First-principles data

The neutral Y_Ga defect in YRuGa (space group P-6m2, #187) (36-atom cell) was studied in HSE03, where its electronic density of states near the Fermi level (within about 0.4 eV) equals 0.549 states/eV per atom.
CaCo3V4O12 (space group Im-3, #204) was studied in PBEsol+SOC, where its electronic density of states near the Fermi level (within about 0.4 eV) equals 0.872 states/eV per atom, its largest local magnetic moment (spin contribution) equals 1.536 μ_B and its maximum on-site orbital magnetic moment (absolute value) equals 0.207 μ_B.
Within r2SCAN meta-GGA, the Sb_Ge defect in Nb5BGe3 (space group P6_3/mcm, #193) (8.33% Sb) is found to have an electronic density of states near the Fermi level (within about 0.4 eV) of 0.482 states/eV per atom.
Within optB86b-vdW, the Ba_K defect in a sheet of KOsOBr4 (1 in 4) is found to have an electronic density of states near the Fermi level (within about 0.4 eV) of 0.691 states/eV per atom, a spin polarisation near the Fermi level of -3.21 % and a largest local magnetic moment (spin contribution) of 0.111 μ_B.